Calculations on CaAl2Cu4 (I4/mmm) (on the lattice of CaMg2Cu4) with HSE06 hybrid DFT yield a calculated band gap of 0.0 eV.
With HSE12s+SOC, we obtain for Cu4SnP10 (R3m) a calculated band gap of 1.1 eV.
With HSE06 hybrid DFT, we obtain for RbKCa2P2 (P4mm) a calculated band gap of 2.3 eV.
With DD-r2SCANH, we obtain for ilmenite CdSnO3 (R-3) (+0.75% axial strain in the [11-20] direction) a calculated band gap of 3.7 eV. When unstrained CdSnO3 (ilmenite, R-3) is measured, the band gap is 3.07 eV.